- C54 titanium disilicide (space group Fddd, #70), Re_Ti: PBEsol (remark: not checked against measurements) change in formation energy at a hydrostatic volume change of -1.5% -73 meV, change in formation energy at a hydrostatic volume change of +1.5% 73 meV, change in formation energy at -2% biaxial strain in the (001) plane -180 meV, change in formation energy at +2% biaxial strain in the (001) plane 148 meV, change in formation energy at -1% strain under uniaxial stress along [100] -39 meV, change in formation energy at +1% strain under uniaxial stress along [100] 37 meV
- 4H-silicon carbide (space group P6_3mc, #186), Rh_Si, most favourable atomic arrangement for each defect charge: HSE06 (remark: not checked against measurements) change in formation energy at a hydrostatic volume change of -1.5% (charge -1, Fermi level at the valence band top) 137 meV, change in formation energy at a hydrostatic volume change of +1.5% (charge -1, Fermi level at the valence band top) -133 meV, change in formation energy at -2% biaxial strain in the (001) plane (charge -1, Fermi level at the valence band top) 168 meV, change in formation energy at +2% biaxial strain in the (001) plane (charge -1, Fermi level at the valence band top) -391 meV, change in formation energy at -1% strain under uniaxial stress along [100] in the most favourable orientation (charge -1, Fermi level at the valence band top) -58 meV, change in formation energy at +1% strain under uniaxial stress along [100] in the most favourable orientation (charge -1, Fermi level at the valence band top) -134 meV
- zincblende SiGe, Ga_Si, atomically ordered alloy, global-minimum geometry for each charge state q: HSE06 (remark: not checked against measurements) change in formation energy at a hydrostatic volume change of -1.5% (charge -1, Fermi level at the valence band top) 29 meV, change in formation energy at a hydrostatic volume change of +1.5% (charge -1, Fermi level at the valence band top) -29 meV, change in formation energy at -2% biaxial strain in the (001) plane (charge -1, Fermi level at the valence band top) -52 meV, change in formation energy at +2% biaxial strain in the (001) plane (charge -1, Fermi level at the valence band top) -226 meV, change in formation energy at -1% strain under uniaxial stress along [110] (charge -1, Fermi level at the valence band top) -60 meV, change in formation energy at +1% strain under uniaxial stress along [110] (charge -1, Fermi level at the valence band top) -54 meV
- aluminum nitride, Zn_Al, most favourable atomic arrangement for each defect charge: HSE06 (remark: not checked against measurements) change in formation energy at a hydrostatic volume change of -1.5% (charge -1, Fermi level at the valence band top) 83 meV, change in formation energy at a hydrostatic volume change of +1.5% (charge -1, Fermi level at the valence band top) -83 meV, change in formation energy at -2% biaxial strain in the (001) plane (charge -1, Fermi level at the valence band top) 325 meV, change in formation energy at +2% biaxial strain in the (001) plane (charge -1, Fermi level at the valence band top) -353 meV, change in formation energy at -1% strain under uniaxial stress along [100] in the most favourable orientation (charge -1, Fermi level at the valence band top) 63 meV, change in formation energy at +1% strain under uniaxial stress along [100] in the most favourable orientation (charge -1, Fermi level at the valence band top) -65 meV
- platinum, Mg_Pt: PBEsol (remark: this method missed its lab check) change in formation energy at a hydrostatic volume change of -1.5% -13 meV, change in formation energy at a hydrostatic volume change of +1.5% 5 meV, change in formation energy at -2% biaxial strain in the (111) plane 11 meV, change in formation energy at +2% biaxial strain in the (111) plane 34 meV, change in formation energy at -1% strain under uniaxial stress along [100] -1 meV, change in formation energy at +1% strain under uniaxial stress along [100] 2 meV
- diamond (carbon), Al_C–O_C, most favourable atomic arrangement for each defect charge: HSE06 change in formation energy at a hydrostatic volume change of -1.5% (charge 0) 513 meV, change in formation energy at a hydrostatic volume change of +1.5% (charge 0) -504 meV, change in formation energy at -2% biaxial strain in the (001) plane in the most favourable orientation (charge 0) 905 meV, change in formation energy at +2% biaxial strain in the (001) plane in the most favourable orientation (charge 0) -1329 meV, change in formation energy at -1% strain under uniaxial stress along [110] in the most favourable orientation (charge 0) 217 meV, change in formation energy at +1% strain under uniaxial stress along [110] in the most favourable orientation (charge 0) -428 meV
- MnP-type NiSi (space group Pnma), Ge on Ni's site: PBEsol (remark: not checked against measurements) change in formation energy at a hydrostatic volume change of -1.5% 144 meV, change in formation energy at a hydrostatic volume change of +1.5% -143 meV, change in formation energy at -2% biaxial strain in the (001) plane 269 meV, change in formation energy at +2% biaxial strain in the (001) plane -347 meV, change in formation energy at -1% strain under uniaxial stress along [100] -5 meV, change in formation energy at +1% strain under uniaxial stress along [100] -3 meV
- rhombohedral lanthanum aluminate (space group R-3c, #167), V_La, most favourable atomic arrangement for each defect charge: HSE06 (remark: rough, as the host's stress is far from linear; the supercell may bias an open shell's anisotropy; not checked against measurements) change in formation energy at a hydrostatic volume change of -1.5% (charge -2, Fermi level at the valence band top) -4 meV, change in formation energy at a hydrostatic volume change of +1.5% (charge -2, Fermi level at the valence band top) -3 meV, change in formation energy at +2% biaxial strain in the (001) plane (charge -2, Fermi level at the valence band top) -137 meV, change in formation energy at -1% strain under uniaxial stress along [100] in the most favourable orientation (charge -2, Fermi level at the valence band top) -179 meV